Calculations on Tl2CdCoF6 (P2/m) with r2SCAN+U shifted to the HSE06 gap yield an onset of direct absorption at 1 per μm of 4.80 eV, a calculated onset above band gap of 1.07 eV, an onset of direct absorption at 10 per μm of 5.42 eV, a direct absorption at 589 nm of 0.00 per μm and an efficiency of an ideal solar cell 0.5 μm thick by direct absorption of 0.0 %.